First-principles data

According to r²SCAN, ordered Mg0.4Cd0.4Zn0.2S [Imm2, #44] has a frequency of the lowest Γ-point optical mode (negative values denote imaginary frequencies) of 44.68 cm^-1, a mean κ_lat (T = 300 K) of 9.044 W/(m K) and an isotopically pure lattice thermal conductivity κ_pure at 300 K, averaged over x, y and z of 9.328 W/(m K).
At the r²SCAN level, AsB2KO6 [R-3, #148] shows a V/N of 11 A^3/atom.
At the rev-vdW-DF2 level, Ca3In2Al [Cmmm] shows a formation enthalpy of -0.4 eV per atom.
At the HSE level, Ru2SiW [P4/mmm, #123] shows an average DOS within approximately ±0.2 eV of the Fermi level of 0.376 states/eV per atom and an average electron speed at the Fermi level of 7.161 10⁵ m/s.